Computed values

When TiNbB4 (P6/mmm) is calculated with DFT (PBE), the DOS near EF (about ±0.4 eV) is 0.250 states/eV per atom.

When TiSeS (P-3m1) is calculated with r2SCAN+rVV10, the DOS near EF (about ±0.4 eV) is 0.234 states/eV per atom.

We ran DFT-LDA on a tungsten-on-molybdenum substitution in molybdenum mononitride (Amm2) (25% W-doped, under -3% (10-10) epitaxial strain) and found that its DOS near EF (about ±0.4 eV) is 0.510 states/eV per atom.

We ran r2SCAN meta-GGA on a neutral nickel monovacancy in D019 ZrNi3 (P63/mmc) (supercell of 24 atoms) and found that its DOS near EF (about ±0.4 eV) is 0.381 states/eV per atom.

We ran DFT-LDA on Sr2CuO4 (I4/mmm) (remark: doubtful) and found that its DOS near EF (about ±0.4 eV) is 0.408 states/eV per atom.

We ran DFT (PBEsol) on La4Mn3FeSi4 (I-42m) and found that its DOS near EF (about ±0.4 eV) is 0.968 states/eV per atom, its DOS spin polarization near EF is -40.45 %, its maximum site-projected spin moment is 1.640 Bohr magnetons and its mixing enthalpy with respect to P4/nmm LaFeSi and P4/nmm LaMnSi is 7.412 meV per atom.

When WCrN2 (R3) is calculated with r2SCAN meta-GGA, the DOS near EF (about ±0.4 eV) is 0.644 states/eV per atom.

When a neutral Zn vacancy (4-fold site) in CaZn2AsSb (P3m1) (30-atom cell) is calculated with r2SCAN meta-GGA, the DOS near EF (about ±0.4 eV) is 0.162 states/eV per atom.

When rhodium(IV) oxide (P42/mnm) is calculated with DFT (PBEsol), the DOS near EF (about ±0.4 eV) is 0.567 states/eV per atom.

When a tin-on-indium substitution (next to 2 N) in In4P2NSb (Pmm2) (with 25% tin) is calculated with r2SCAN meta-GGA, the DOS near EF (about ±0.4 eV) is 0.104 states/eV per atom.

We ran DFT (PBE) on Pb substituting for In in InGaTe2 (R-3m) (1 in 13) and found that its DOS near EF (about ±0.4 eV) is 0.410 states/eV per atom.

We ran r2SCAN meta-GGA on a germanium-on-aluminum substitution (8-fold site) in MnNi3Al4 (P4/mmm) (with 25% germanium) and found that its DOS near EF (about ±0.4 eV) is 0.419 states/eV per atom, its DOS spin polarization near EF is -3.55 %, its total spin moment per cell is 2.891 Bohr magnetons and its maximum site-projected spin moment is 3.128 Bohr magnetons.

When PtCoAl4 (I422) is calculated with DFT-LDA, the DOS near EF (about ±0.4 eV) is 0.527 states/eV per atom.

When Pt substituting for Cr in CuCr2S4 (I41/amd) (1 in 8) is calculated with DFT-LDA, the DOS near EF (about ±0.4 eV) is 0.371 states/eV per atom, the DOS spin polarization near EF is 71.27 %, the total spin moment per cell is 18.04 Bohr magnetons and the maximum site-projected spin moment is 2.733 Bohr magnetons.

When ordered PbGe2.5Si2.5 (P3m1) is calculated with r2SCAN meta-GGA, the DOS near EF (about ±0.4 eV) is 0.079 states/eV per atom.

We ran r2SCAN meta-GGA on GeSSe (P-3m1) and found that its DOS near EF (about ±0.4 eV) is 0.148 states/eV per atom.